## Ag2GeSeS2 in Cmc2_1, No. 36, (100) face
DFT (r2SCAN) results
E_surf: 0.19 J/m²

## GePN3 in P21, (100) surface
DFT (r2SCAN) results
E_surf: 1.36 J/m²

## Ba(BF4)F in P21/m, (001) surface
DFT (r2SCAN) results
E_surf: 0.25 J/m²

## GaMnCuS3 in I-42d, No. 122, (110) face
DFT (r2SCAN) results
E_surf: 0.57 J/m²

## Be2Hf in P6/mmm, No. 191, (11-22) face
DFT (r2SCAN) results
E_surf: 2.33 J/m²

## NiTi2O5 in Cmcm, (110) surface
DFT (r2SCAN) results
E_surf: 0.78 J/m²

## AlMnEr in Imma, No. 74, (103) face
DFT (r2SCAN) results
E_surf: 1.48 J/m²

## K3SiF7 in P4/mbm, No. 127, (100) face
r2SCAN+rVV10 results
E_surf: 0.34 J/m²

## Ag2SrGeS4 in I222, No. 23, (011) face
DFT (r2SCAN) results
E_surf: 0.45 J/m²

## Pa2NdO6 in P-3m1, No. 164, (0001) face
r2SCAN+rVV10 results
E_surf: 1.33 J/m²

## Cu6Sn5 in C2/c, (112) surface
DFT (r2SCAN) results
E_surf: 0.83 J/m²

## AlCuZr4 in P-6m2, No. 187, (10-11) face
DFT (r2SCAN) results
E_surf: 1.78 J/m²